1. LuYCl₆ in #5: PBE+D3(BJ) harmonic mean of the directional hole effective masses 1.477 m₀, Voigt–Reuss–Hill shear modulus 5.83 GPa, isotropic Young's modulus in the Voigt–Reuss–Hill (VRH) scheme 15.10 GPa, highest phonon frequency at q = 0 for the cell used in the calculation 262.1 cm^-1, enthalpy of mixing ΔH_mix from the C2/m end members YCl₃ and LuCl₃ 0.115 meV atom⁻¹
2. Na₂RbBO₃ in #59, H(O) center (5-fold site), doped with 16.7% hydrogen: HSE06+D3(BJ) computed E_LUMO − E_HOMO 0.000 eV
3. TaMoIr2Si2 in Pmc21: DFT-PBEsol unit cell dimension a 3.799 Å, cell parameter along the b axis 7.176 Å, cell length c 6.298 Å, calculated density 13.88 g/cm³, mean distance to the closest neighbouring atom 2.437 Å, mean interatomic distance between tantalum and its 15 nearest neighbouring atoms 2.923 Å
4. HfTi₃CN₃ in #160, V(Ti)× center (site 1 of 3), biaxial ε_∥ = +4.5% on (0001), 32 atoms/cell: DFT-PBEsol average displacement of first-nearest-neighbor atoms away from the defect site 0.100 Å, largest displacement magnitude among host-lattice atoms 0.116 Å
5. NbTaO₅ in #8, (010) facet, film 9.6 angstroms in thickness: HSE06@PBE computed band gap E_g 4.08 eV
6. WNb in #65, (010) facet, film 4.5 angstroms in thickness: DFT-r2SCAN work function φ 4.62 eV
7. ReCs₂Cl₆ in #225, Te(Cl) center, substitution level 1/24: DFT-PBEsol net spin magnetisation per cell 11 μ_B, highest spin magnetic moment among all atomic sites 2.282 μ_B
8. BiSbSeTe₂ in #160, sheet, 1-layer slab: PBEsol+D3 (remark: doubtful) ionization energy 5.19 eV
9. RuTiZrSr₃O₉ in #156, La(Sr) center (site 2 of 3), doped with 16.7% lanthanum: DFT-PBEsol average DOS within approximately ±0.4 eV of the Fermi level 0.221 states/eV per atom, spin polarization ratio near the Fermi energy -60.65 %, net spin magnetisation per cell 3 μ_B, highest spin magnetic moment among all atomic sites 0.826 μ_B
10. MoN in #194, (11-20) facet, film 5.7 angstroms in thickness: DFT-PBE average DOS within approximately ±0.2 eV of the Fermi level 0.586 states/eV per atom
11. Cu3In2AlO6 in C2/m, neutral Cu vacancy (4-fold site), 36-atom cell, from the pure elements: DFT (LDA) (remark: doubtful: it includes the strain energy of another functional's geometry) formation energy E_f 1.35 eV
12. InSe in #140: DFT-PBEsol atomic volume 26.4 Å³ per atom